Task: estimate the WC result for the (100) surface of Ruddlesden-Popper Ba2ZrO4 (I4/mmm) (4.2 Å film).
Answer: valence band maximum below the vacuum level 3.5 eV

When Bi2O2Se (I4/mmm) is measured, the ionisation energy is 5.1 eV (n-type, valence band level).
Q: What does r²SCAN give for the (100) face of monoclinic bismuth oxyselenide (C2/c) (film 4.1 angstroms in thickness)?
A: The valence band maximum below the vacuum level is 4.8 eV.

Task: estimate the GGA-PBEsol result for the neutral tin vacancy in a sheet of PdSnSe4 (cell size N_atoms = 36).
Answer: valence band maximum below the vacuum level 5.3 eV

Task: estimate the HSE result for a sheet of W2S3Te (remark: doubtful).
Answer: valence band maximum below the vacuum level 6.2 eV